Computed values

Task: estimate the r2SCAN result for ullmannite-type IrSbSe (space group P213).
Answer: main component V_zz of the EFG tensor at Sb 42.4 ×10²¹ V/m², η_Q(Sb) 0.00, abs(C_Q) for Sb 557 MHz, position of the highest-frequency peak in the antimony NQR spectrum 167 MHz, main component V_zz of the EFG tensor at Se 3.78 ×10²¹ V/m² and η_Q(Se) 0.00

Task: estimate the r2SCAN result for Zr3PtAl3Ge2 (space group P-62m).
Answer: main component V_zz of the EFG tensor at Zr -2.49 ×10²¹ V/m², η_Q(Zr) 0.53, abs(C_Q) for Zr 10.6 MHz, position of the highest-frequency peak in the zirconium NQR spectrum 3.02 MHz, main component V_zz of the EFG tensor at Al -1.76 ×10²¹ V/m² and η_Q(Al) 0.06

Q: What does r²SCAN+rVV10 give for Rb3NbPoSe3 (space group R3m)?
A: The main component V_zz of the EFG tensor at Rb is -4.35 ×10²¹ V/m², the η_Q(Rb) is 0.25, the abs(C_Q) for Rb is 14.0 MHz, the position of the highest-frequency peak in the rubidium NQR spectrum is 7.09 MHz, the main component V_zz of the EFG tensor at Nb is 2.28 ×10²¹ V/m² and the η_Q(Nb) is 0.00.

Task: estimate the r2SCAN result for Zr6RhIn (space group R-3).
Answer: main component V_zz of the EFG tensor at Zr 8.61 ×10²¹ V/m², η_Q(Zr) 0.67, abs(C_Q) for Zr 36.7 MHz, position of the highest-frequency peak in the zirconium NQR spectrum 10.2 MHz, main component V_zz of the EFG tensor at Rh 0.69 ×10²¹ V/m² and η_Q(Rh) 0.00

Q: What does r2SCAN give for Y2FeRuSi2 (space group P-4m2)?
A: The main component V_zz of the EFG tensor at Y is -3.90 ×10²¹ V/m², the η_Q(Y) is 0.30, the main component V_zz of the EFG tensor at Fe is -4.67 ×10²¹ V/m², the η_Q(Fe) is 0.18, the main component V_zz of the EFG tensor at Ru is -1.42 ×10²¹ V/m² and the η_Q(Ru) is 0.46.

Q: What does r2SCAN give for Sc2WFe5B2 (space group P4/mbm)?
A: The main component V_zz of the EFG tensor at Sc is 3.37 ×10²¹ V/m², the η_Q(Sc) is 0.44, the abs(C_Q) for Sc is 17.9 MHz, the position of the highest-frequency peak in the scandium NQR spectrum is 3.76 MHz, the main component V_zz of the EFG tensor at W is 3.96 ×10²¹ V/m² and the η_Q(W) is 0.00.

Q: What does r²SCAN+rVV10 give for K2YGaCl6 (space group R3)?
A: The main component V_zz of the EFG tensor at Y is 0.84 ×10²¹ V/m², the η_Q(Y) is 0.00, the main component V_zz of the EFG tensor at Ga is 0.72 ×10²¹ V/m², the η_Q(Ga) is 0.00, the abs(C_Q) for Ga is 2.96 MHz and the position of the highest-frequency peak in the gallium NQR spectrum is 1.48 MHz.

Task: estimate the r²SCAN+rVV10 result for Ag2GeF8 (space group C2/m).
Answer: main component V_zz of the EFG tensor at Ag 20.5 ×10²¹ V/m², η_Q(Ag) 0.19, main component V_zz of the EFG tensor at Ge 3.85 ×10²¹ V/m², η_Q(Ge) 0.04, abs(C_Q) for Ge 18.3 MHz and position of the highest-frequency peak in the germanium NQR spectrum 3.04 MHz

Task: estimate the r2SCAN result for Gd2YPt2CuIn3 (space group Amm2).
Answer: main component V_zz of the EFG tensor at Cu 2.66 ×10²¹ V/m², η_Q(Cu) 0.09, abs(C_Q) for Cu 14.2 MHz and position of the highest-frequency peak in the copper NQR spectrum 7.10 MHz

Q: What does r2SCAN give for Y3Mg3Pd2Pt (space group P-62m)?
A: The main component V_zz of the EFG tensor at Pd is 5.54 ×10²¹ V/m², the η_Q(Pd) is 0.00, the abs(C_Q) for Pd is 88.4 MHz and the position of the highest-frequency peak in the palladium NQR spectrum is 26.5 MHz.

Q: What does r²SCAN+rVV10 give for Ba3Si (space group Pnma)?
A: The main component V_zz of the EFG tensor at Si is -1.15 ×10²¹ V/m² and the η_Q(Si) is 0.92.

Task: estimate the r2SCAN result for Y3Ir3Si2 (space group Pnma).
Answer: main component V_zz of the EFG tensor at Si 1.91 ×10²¹ V/m² and η_Q(Si) 0.93

Task: estimate the r²SCAN+rVV10 result for Rb2NbOCl5 (space group I4mm).
Answer: main component V_zz of the EFG tensor at Rb -2.38 ×10²¹ V/m², η_Q(Rb) 0.83, abs(C_Q) for Rb 7.70 MHz, position of the highest-frequency peak in the rubidium NQR spectrum 4.26 MHz, main component V_zz of the EFG tensor at Nb -13.8 ×10²¹ V/m² and η_Q(Nb) 0.00

Q: What does r2SCAN give for K3Tl(SO4)2 (space group P-3m1)?
A: The main component V_zz of the EFG tensor at Tl is -6.77 ×10²¹ V/m², the η_Q(Tl) is 0.00, the main component V_zz of the EFG tensor at S is -1.02 ×10²¹ V/m², the η_Q(S) is 0.00, the abs(C_Q) for S is 1.71 MHz and the position of the highest-frequency peak in the sulfur NQR spectrum is 0.856 MHz.

Task: estimate the r²SCAN+rVV10 result for CeAg2Cl8 (space group C2/c).
Answer: main component V_zz of the EFG tensor at Ag 5.67 ×10²¹ V/m² and η_Q(Ag) 0.13

Task: estimate the r²SCAN+rVV10 result for Y8NTe3S3 (space group R-3m).
Answer: main component V_zz of the EFG tensor at S 1.25 ×10²¹ V/m², η_Q(S) 0.82, abs(C_Q) for S 2.10 MHz and position of the highest-frequency peak in the sulfur NQR spectrum 1.16 MHz

Q: What does r2SCAN give for Fr2GaF5 (space group P4/mmm)?
A: The main component V_zz of the EFG tensor at Fr is 23.6 ×10²¹ V/m², the η_Q(Fr) is 0.87, the main component V_zz of the EFG tensor at Ga is 9.63 ×10²¹ V/m², the η_Q(Ga) is 0.00, the abs(C_Q) for Ga is 39.8 MHz and the position of the highest-frequency peak in the gallium NQR spectrum is 19.9 MHz.

Q: What does r2SCAN give for Fe2Co4Zn2C (space group I4/mmm)?
A: The main component V_zz of the EFG tensor at Zn is -0.14 ×10²¹ V/m², the η_Q(Zn) is 0.00, the abs(C_Q) for Zn is 0.416 MHz, the position of the highest-frequency peak in the zinc NQR spectrum is 0.125 MHz, the main component V_zz of the EFG tensor at C is -0.20 ×10²¹ V/m² and the η_Q(C) is 0.00.

Q: What does r2SCAN give for YAgSnS3 (space group Pnma)?
A: The main component V_zz of the EFG tensor at Ag is -7.60 ×10²¹ V/m², the η_Q(Ag) is 0.85, the main component V_zz of the EFG tensor at Y is -5.75 ×10²¹ V/m², the η_Q(Y) is 0.97, the main component V_zz of the EFG tensor at Sn is -11.1 ×10²¹ V/m² and the η_Q(Sn) is 0.20.

Q: What does r²SCAN+rVV10 give for CsAg3Ca4Br12 (space group Im-3)?
A: The main component V_zz of the EFG tensor at Cs is 0.00 ×10²¹ V/m², the main component V_zz of the EFG tensor at Ag is 13.9 ×10²¹ V/m², the η_Q(Ag) is 0.05, the main component V_zz of the EFG tensor at Ca is 0.28 ×10²¹ V/m², the η_Q(Ca) is 0.00 and the abs(C_Q) for Ca is 0.272 MHz.

Task: estimate the r²SCAN+U result for K2Cu3RuF12 (space group R-3m).
Answer: main component V_zz of the EFG tensor at K 0.40 ×10²¹ V/m², η_Q(K) 0.03, abs(C_Q) for K 0.581 MHz, position of the highest-frequency peak in the potassium NQR spectrum 0.291 MHz, main component V_zz of the EFG tensor at Cu -22.1 ×10²¹ V/m² and η_Q(Cu) 0.10

Q: What does r2SCAN give for K3LiPd2O6 (space group C2/m)?
A: The main component V_zz of the EFG tensor at Li is 0.14 ×10²¹ V/m², the η_Q(Li) is 0.12, the abs(C_Q) for Li is 0.136 MHz and the position of the highest-frequency peak in the lithium NQR spectrum is 0.068 MHz.

Q: What does r²SCAN+rVV10 give for BaAgBi (space group P63/mmc)?
A: The main component V_zz of the EFG tensor at Bi is -36.5 ×10²¹ V/m², the η_Q(Bi) is 0.00, the abs(C_Q) for Bi is 373 MHz and the position of the highest-frequency peak in the bismuth NQR spectrum is 62.1 MHz.

Task: estimate the r²SCAN+rVV10 result for NaTlIBr (space group R3m).
Answer: main component V_zz of the EFG tensor at I 7.21 ×10²¹ V/m², η_Q(I) 0.00, abs(C_Q) for I 120 MHz, position of the highest-frequency peak in the iodine NQR spectrum 36.0 MHz, main component V_zz of the EFG tensor at Br 0.38 ×10²¹ V/m² and η_Q(Br) 0.00